Compound	System	Functional	Remark	Segregation energy from its most stable site in bulk Rh (negative if bound) [eV]
fcc Rh bicrystal with an asymmetric 52.2° Σ75 boundary (3 -4 0)∥(2 -11 10) and interstitial C at the boundary	site ranked 100 of 141 by stability with a machine-learned interatomic potential (1 = most stable), 0.92 solute atoms/nm²	DFT-PBEsol	not checked against measurements; it moved off that site as it relaxed	-0.52